{"formula": "a-SiO₂ with 4.1 surface OH sites per nm²", "case": "band of the symmetric C-H stretch of CH2 bonded to two C (mixed with the symmetric C-H stretch of CH3 bonded to C; one mode per cell) at the reacting site before the step O-H* + O-Si(nPr)Cl2* → (O)2Si(nPr)Cl* + HCl (earlier: Si(nPr)Cl3 binds at O-H and loses Cl as HCl), cell area 1.5 nm²", "xc": "r2SCAN+rVV10", "remark": "not checked against measurements; one small patch, and a learned potential made the glass", "infrared intensity (per cell, field normal to the surface) [km/mol]": 0.5}